{"compound": "Ru2PS2Br", "space_group": "P21, no. 4", "system": "Te substitutional on Br (TeBr), 1 in 4", "method": "PBEsol", "remark": "doubtful", "density of states within about 0.4 eV of the Fermi level [states/eV per atom]": 0.275}
{"compound": "Si4CGe3", "space_group": "R3m, no. 160", "system": "In substitutional on Si (InSi) (next to 4 Ge), 25% In", "method": "GFN1-xTB (tight binding)", "density of states within about 0.4 eV of the Fermi level [states/eV per atom]": 0.261}
{"compound": "Hf3Zr2N5", "space_group": "Immm", "system": "C substituting for N (site 3 of 3), 20% C", "method": "PBEsol", "density of states within about 0.4 eV of the Fermi level [states/eV per atom]": 0.285}
{"compound": "GeSi2C2Sn", "space_group": "P3m1", "method": "r2SCAN", "density of states within about 0.4 eV of the Fermi level [states/eV per atom]": 0.093}
{"compound": "MoPI", "space_group": "P63mc, no. 186", "system": "Se substitutional on I (SeI), 12.5% Se", "method": "PBE+D3(BJ)", "density of states within about 0.4 eV of the Fermi level [states/eV per atom]": 0.223}
{"compound": "MnFe6Co", "space_group": "Amm2, no. 38", "method": "PBEsol", "density of states within about 0.4 eV of the Fermi level [states/eV per atom]": 1.022, "spin polarisation near the Fermi level [%]": 33.27, "largest spin moment on one atom [μB]": 2.323}
{"compound": "NiAs-type CrSb", "space_group": "P63/mmc", "experiment": "ordered moment = 2.7 μB (for Cr, 298 K, neutron diffraction)", "method": "PBEsol", "density of states within about 0.4 eV of the Fermi level [states/eV per atom]": 0.549, "spin polarisation near the Fermi level [%]": 36.76, "largest spin moment on one atom [μB]": 2.876}
{"compound": "Hf2GaSb3", "space_group": "P-4m2, no. 115", "system": "neutral vacant Hf site (VHf), 24-atom cell", "method": "PBEsol", "density of states within about 0.4 eV of the Fermi level [states/eV per atom]": 0.483}
{"compound": "Pt3PdGe2Si2", "space_group": "Pm, no. 6", "system": "Ga substitutional on Ge (GaGe) (site 2 of 2), 25% Ga", "method": "WC", "density of states within about 0.4 eV of the Fermi level [states/eV per atom]": 0.244}
{"compound": "Hf2ZrTa3N6", "space_group": "P3m1", "method": "r2SCAN+D3(BJ)", "density of states within about 0.4 eV of the Fermi level [states/eV per atom]": 0.286}
{"compound": "MoReS2Te2", "space_group": "Imm2", "system": "neutral S-on-Mo antisite, 24-atom cell", "method": "PBE", "density of states within about 0.4 eV of the Fermi level [states/eV per atom]": 0.413}
{"compound": "LiFeP", "space_group": "P4/nmm", "method": "r2SCAN", "density of states within about 0.4 eV of the Fermi level [states/eV per atom]": 0.454}
{"compound": "GeC", "space_group": "Imm2, no. 44", "system": "neutral H interstitial (H_i), 30-atom cell", "method": "PBEsol", "density of states within about 0.4 eV of the Fermi level [states/eV per atom]": 0.265}
{"compound": "Zr6FeS2", "space_group": "P-62m", "method": "LDA", "density of states within about 0.4 eV of the Fermi level [states/eV per atom]": 0.795}
{"compound": "α-ThSi2", "system": "La substitutional on Th (LaTh), 25% La", "method": "r2SCAN+SOC", "density of states within about 0.4 eV of the Fermi level [states/eV per atom]": 0.586}
{"compound": "Nb3VO8", "space_group": "Immm, no. 71", "method": "PBEsol", "density of states within about 0.4 eV of the Fermi level [states/eV per atom]": 0.484, "spin polarisation near the Fermi level [%]": 23.38, "largest spin moment on one atom [μB]": 1.764}